Calculated properties

crystal  system  theory  remark  out-of-plane IR intensity per cell [km/mol]
α-cristobalite SiO2(101) surface with 4.9 single silanol groups per nm²  band of the antisymmetric deformation of CH3 bonded to O (6 modes per cell) at the reacting site after the step Hf-O-H* + Ti(OMe)4 → Hf-O-Ti(OMe)3* + MeOH (earlier: HfCl4 binds at O-H and loses Cl as HCl, then H2O replaces the grafted group's Cl with OH, releasing HCl (three times)), simulation cell of 1.6 nm²  rev-vdW-DF2  not checked against measurements; the product may have lower forms  8.0